- TlPtF3 (Pm-3m, No. 221): BLYP theoretical bandgap energy 0.00 eV
- C14H12N2O4 (P-1, No. 2), external pressure of 3 GPa: TASK theoretical bandgap energy 2.38 eV